MACE-MPA-0 (machine-learned potential) predicts that Sr2ScIn3O8 (R-3m) has a shear modulus (Hill average) of 33.29 GPa, a Young's modulus (Hill average) of 91.13 GPa, an elastic constant C11 of 179.2 GPa, an elastic constant C12 of 96.48 GPa, an elastic constant C13 of 78.25 GPa and an elastic constant C33 of 179.4 GPa.

PET-OMat-S (machine-learned potential) predicts that Mo7RhNi2 (P3m1) has a formation energy of 0.21 eV/atom.

PET-OMat-S (machine-learned potential) gives NaCl3 (R-3m) a volume of 30.7 Å³/atom.

r2SCAN+rVV10 gives Sc2SnGeO5 (P3m1) a density of 4.978 g/cm³, a mean distance to the nearest neighbour of 2.212 Å, a lattice constant a of 3.259 Å, a lattice constant c of 13.10 Å and a mean distance from the Sn site to its 6 nearest neighbours of 2.516 Å.

SCAN gives CsMg4N2As (P4/mmm) a calculated smallest direct gap of 0.822 eV.

LDA predicts that In4GaP4Bi (R3m) (remark: doubtful: it includes the strain energy of another functional's geometry) has a formation energy of -0.11 eV/atom.

r2SCAN predicts that MgGa2SnN4 (Pmm2) has a lattice constant a of 3.294 Å, a lattice constant b of 6.601 Å, a lattice constant c of 4.667 Å, a density of 5.539 g/cm³ and a mean distance to the nearest neighbour of 1.973 Å.

r2SCAN gives Ga4Al2N5P (Cm) an onset of strong absorption (10 per μm) of 3.759 eV, a reflectance at 589 nm of 20.01 %, a refractive index at 589 nm of 2.618, an extinction coefficient at 589 nm of 0.044, a refractive index at 193 nm of 2.809 and an extinction coefficient at 193 nm of 1.529.

GW (G₀W₀@HSE06) predicts that CaSnC2O6 (R-3) (under biaxial strain of +3% in the (0001) plane, other dimensions fixed) has a calculated smallest direct gap of 6.154 eV.

DD-RSH-CAM predicts that rhombohedral KNbO3 (R3m) (under biaxial strain of -1.5% in the (11-20) plane) has a calculated band gap of 4.63 eV.

rVV10 gives C5H5BrNO4Re (P-1) (at 1 GPa) a lattice constant a of 8.048 Å, a lattice constant b of 10.34 Å, a lattice constant c of 10.75 Å, a density of 3.440 g/cm³, a mean distance to the nearest neighbour of 1.343 Å and a shortest distance from Br to its first shell of neighbours of 1.901 Å.

BEEF-vdW predicts that KHBr2 (I4/mcm) (+1.5% shear strain between [001] and [100]) has a hole mass (harmonic mean over directions) of 1.270 m_e, an energy relative to the unstrained cell of 0.095 meV/atom and a shear stress of 0.068 GPa.

SG4 gives Sr5Bi2OSe (P4/mmm) a bulk modulus of 41 GPa.

WC gives Mg2ZnSe2Te (Cmc2_1) an electron effective mass of 0.15 m_e.

r2SCAN+rVV10 predicts that Ga2B2N3As (P3m1) (at 2 gigapascals) has a lattice constant a of 2.619 Å, a lattice constant c of 16.21 Å, a density of 4.797 g/cm³, a mean distance to the nearest neighbour of 1.869 Å, a shortest distance from As to its first shell of neighbours of 1.919 Å and a longest distance from As to its first shell of neighbours of 1.919 Å.

r2SCAN+D3(BJ) predicts that VSn2S4Se2 (Cm) (nonmagnetic calculation) has a density of states within about 0.4 eV of the Fermi level of 0.400 states/eV per atom and an energy relative to the ferromagnetic start of 287.5 meV per V atom.

LDA gives RbLiCoSe2 (I-4m2) (on the lattice of RbLiCdSe2) a density of states within about 0.2 eV of the Fermi level of 0.796 states/eV per atom, a spin polarisation near the Fermi level of -59.97 % and a largest spin moment on one atom of 2.107 μB.

PET-OMAD-S (machine-learned potential) gives W2Pt3 (I4/mmm) an elastic constant C44 of 127.7 GPa, a Poisson's ratio (Hill average) of 0.315, a longitudinal speed of sound in a polycrystal of 4.617 km/s, a transverse speed of sound in a polycrystal of 2.401 km/s and an elastic Debye temperature of 323.6 K.

HSE06 predicts that Si6CSn4Ge (P1) (at 2 gigapascals) has a calculated band gap of 0.37 eV.

PET-OMat-S (machine-learned potential) gives MoPt4Ni3 (I4/mmm) a formation energy of -0.17 eV/atom.

r2SCAN gives NdRh6Ge4 (P-6m2) a reflectance at 589 nm of 52.49 %, a refractive index at 589 nm of 3.368, an extinction coefficient at 589 nm of 3.046, a refractive index at 193 nm of 1.769 and an extinction coefficient at 193 nm of 1.987.

PET-OMat-S (machine-learned potential) predicts that CrAu3 (Pm-3m) has a bulk modulus of 118 GPa.

PBEsol+DMFT predicts that Rb2VBr2I4 (I4/mmm) has a largest lasting moment of a d shell in the paramagnet of 1.209 μB, a largest instantaneous moment of a d shell of 1.838 μB and a mass enhancement of the quasiparticles of 3.328.

r2SCAN predicts that UAuC2 (P4/nmm) (remark: doubtful) has a formation energy of 0.18 eV/atom.